Calculated properties

Crystal  Symmetry  Method  Hole mass (harmonic mean over directions) [m_e]  Shear modulus (Hill average) [GPa]  Young's modulus (Hill average) [GPa]  Poisson's ratio (Hill average)
In$_3$Ga$_3$STe$_5$  Cm, no. 8  rVV10  0.170  13.43  33.82  0.259